Computed values

| crystal | symmetry | system | theory | result |
|---|---|---|---|---|
| HfLiScSe4 | Imma | - | r2SCAN | hole mass (harmonic mean over directions) 0.395 m_e |
| NaSb3O4Br2 | Amm2 | - | PBEsol | hole mass (harmonic mean over directions) 0.911 m_e; shear modulus (Hill average) 28.74 GPa; Young's modulus (Hill average) 72.89 GPa; Poisson's ratio (Hill average) 0.268; longitudinal speed of sound in a polycrystal 3.974 km/s |
| TaAu3S3Te | R3m | - | PBEsol | hole mass (harmonic mean over directions) 0.447 m_e; shear modulus (Hill average) 20.11 GPa; Young's modulus (Hill average) 51.33 GPa; elastic constant C11 69.42 GPa; elastic constant C12 25.13 GPa |
| Ge2Bi2Se5 | - | nanosheet, both in-plane lattice constants changed by +1% | mTASK | hole mass (harmonic mean over directions) 2.116 m_e |